MPB, on r2SCAN with the gap of HSE06 run on Ba4HfO12Ti3 in #107 finished: shortest wavelength with anomalous dispersion in a waveguide = 660 nm
r2SCAN+rVV10 run on BiInS3 in #11 finished: E_form = -0.59 eV atom⁻¹
r2SCAN+U run on O24Sc7V9 in #1 (remark: the magnetic order is undecided) finished: maximum magnetic moment on an individual atom = 1.57 Bohr magnetons, magnetization = 0.47 T, energy by which FM order is favored over the best competing order = 0.0 meV per magnetic atom
r2SCAN+rVV10 run on Ca2YAu3 in Cmcm finished: bulk modulus K = 67 GPa
r2SCAN+rVV10 run on AuCrTe4 in #10 finished: volumetric mass density = 7.59 g/cm3, E_compound − E_competing phases = -23 meV per atom, energy of cohesion = 3.18 eV atom⁻¹, total DOS at the Fermi energy = 0.07 per eV per atom
r²SCAN run on InS6Sc3 in #5 finished: cell volume per atom = 21.8 Å³/atom
r²SCAN run on Ca2N2Pt in #139 (remark: without spin-orbit coupling) finished: calculated band-gap energy = 0.10 eV
r²SCAN run on Au6GaLi2 in #136 finished: bulk modulus K = 113 GPa
HSE run on rubidium trisulfide in #36 finished: calculated smallest direct band-gap energy E_g,dir = 2.45 eV
HSE run on InScSe2 in #166 finished: calculated band-gap energy = 0.48 eV
r²SCAN run on BaMgF4 in Cmc21 finished: largest eigenvalue of κ_lat (r2SCAN, phonon BTE, T = 300 K) = 1.98 W/m-K
HSE06 with spin-orbit coupling run on HfO2 in P42/nmc finished: HSE06 direct–fundamental gap difference including SOC = 0.07 eV, HSE06 band gap reduction due to spin-orbit coupling = 0.00 eV
r2SCAN+rVV10 run on Ba4KO5 in #71 (remark: the magnetic order is undecided) finished: maximum magnetic moment on an individual atom = 0.23 Bohr magnetons, magnetization = 0.06 T, absolute spin polarisation at the Fermi level = 97 %, energy by which FM order is favored over the best competing order = 0.0 meV per magnetic atom
r2SCAN+rVV10 run on Ba4CuGa3 in Pmm2 (remark: the magnetic order is undecided) finished: total magnetic moment per atom = 0.00 Bohr magnetons per atom
BSE on r2SCAN run on rhombohedral barium cerate in #167 finished: oxygen K-edge XANES linear dichroic signal = 0.377 Mb, Bethe-Salpeter exciton binding energy E_b of the first O 1s absorption peak = 0.9 eV
Boltzmann equation in r2SCAN+U+rVV10 run on CuVO4 in Imma finished: coherence fraction κ_C/κ_L at 300 K (r2SCAN+U, BTE) = 8.30 %, κ_lat along the lowest-conductivity axis (T = 300 K, BTE, r²SCAN+U) = 1.38 W/m-K, κ_L,max/κ_L,min at 300 K from the r²SCAN+U phonon BTE = 11.71, average frequency-normalised phonon broadening at 300 K from r2SCAN+U Boltzmann transport calculations = 3.67 %, directionally averaged κ_L at 300 K (BTE, r2SCAN+U) = 8.09 W/m-K
r2SCAN+rVV10 run on NbI2Cl2 in Immm, (010) surface finished: surface energy γ = 0.16 J/m^2
HSE run on O6SrW2 in #12 finished: cell volume per atom = 14.0 Å³/atom
Ziman's formula (on r2SCAN's electron-phonon coupling, with PBEsol's spin-orbit correction) run on MoTa2Ti in #216, spin-orbit: if heavy finished: temperature coefficient of the phonon-limited resistivity at 300 K (r2SCAN, with any spin-orbit correction) = 0.354 % per K
HSE run on inverse spinel zinc orthostannate in #74 (remark: or more) finished: HSE06 hole effective mass along the heaviest direction = 50 m₀
r2SCAN, from the optical spectrum run on Te6Zr5 in #164 finished: ω_p,intra = 1.49 eV
r²SCAN run on GeHf2 (111) in #140 finished: surface energy γ = 2.17 J/m^2
HSE06 with independent particles, at long wavelengths run on ilmenite lithium niobate, wavelength: 589 finished: long-wavelength refractive index (HSE06-IPA) = 2.03, long-wavelength birefringence in the independent-particle approximation with HSE06 bands = 0.219 [experiment: LiNbO3 (R3c): refractive index = 2.2 (at 1060 nm, 298 K), size of the birefringence = 0.09 (single crystal, at 589 nm)]
r2SCAN, from the optical spectrum run on Ba4Sn2Bi5 in I4/mmm finished: ω_p,intra = 4.93 eV